Simulation summary

Formula, Symmetry, Case, Functional, Remark, Result
Ta₃Nb₂TiC₆, P1, "neutral Ta vacancy (V_Ta) (site 3 of 3), 24-atom cell, μi = μi(pure element)", MACE-MPA-0 (machine-learned potential), -, defect formation energy 5.22 eV
Mg₄AlGa₃Te₄Se₆, Cm, -, BEEF-vdW, -, energy of formation -0.70 eV/atom
Na3MoO3F3, R3, "neutral Na vacancy (site 3 of 3), 30-atom cell, from the pure elements", GGA-PBEsol, -, defect formation energy 5.44 eV
Ca₂ZnGa₃Al₄, P4̄m2, "neutral Al on the Ga site (Al_Ga) (4-fold site), 30-atom cell, μi = μi(pure element)", HSE, doubtful: it includes the strain energy of another functional's geometry, defect formation energy 0.20 eV